Computed values

Q: What does PET-OMat-S (machine-learned potential) give for Ti₂CoCu (Pm)?
A: The ΔHf is -0.22 eV/atom.

Q: What does DFT-PBEsol give for LuVO3 (Imma)?
A: The ΔHf is -2.86 eV/atom.

Task: estimate the DFT-PBEsol result for TiIrNi₂Si₈ (Cmmm).
Answer: ΔHf -0.39 eV/atom

Task: estimate the PET-OMat-S (machine-learned potential) result for Ti₂PtNiSi₄ (Pm).
Answer: ΔHf -0.51 eV/atom

Q: What does PBE+D3 give for a sheet of Sb2Br2ClI3?
A: The ΔHf is -0.68 eV/atom.

Q: What does DFT (LDA) give for SnGeSi₈ (R3m) (remark: doubtful: it includes the strain energy of another functional's geometry)?
A: The ΔHf is 0.07 eV/atom.

Q: What does DFT-PBEsol give for HfTaWC (P6̄m2)?
A: The ΔHf is -0.19 eV/atom.

Q: What does PET-MAD-S 1.6 (machine-learned potential) give for PbGeSi₄ (Imm2)?
A: The ΔHf is 0.21 eV/atom.

Task: estimate the DFT (LDA) result for CuCl2 (P21/c) (remark: doubtful: it relaxed to a cell whose proportions differ from the given one's by over 8%).
Answer: ΔHf -0.69 eV/atom
As measured, CuCl2 (C2/m) has a formation enthalpy of -218 kJ/mol (298 K).

Task: estimate the PBE+D3(BJ) result for CuCd₄As₃ (P6̄m2) (remark: doubtful: it includes the strain energy of another functional's geometry).
Answer: ΔHf 0.15 eV/atom

Task: estimate the DFT-PBEsol result for α-quartz-type CO₂.
Answer: ΔHf -0.90 eV/atom

Q: What does DFT-PBE give for YSc₂GaN₄ (P4mm)?
A: The ΔHf is -1.29 eV/atom.

Task: estimate the DFT-PBE result for BaCaMn₂O₆ (P4/mmm) (remark: not the ground state).
Answer: ΔHf -2.17 eV/atom

Task: estimate the DFT (LDA) result for YAlO₃ (R32) (remark: doubtful: it includes the strain energy of another functional's geometry).
Answer: ΔHf -3.44 eV/atom
In experiments on YAlO3 (perovskite, Pnma), the formation enthalpy is -1813.4 kJ/mol (298 K).

Task: estimate the DFT-PBEsol result for PdIrGe (P4/nmm) (remark: doubtful: it includes the strain energy of another functional's geometry).
Answer: ΔHf -0.24 eV/atom

Q: What does DFT-PBEsol give for DyAuSn (P6₃mc)?
A: The ΔHf is -0.87 eV/atom.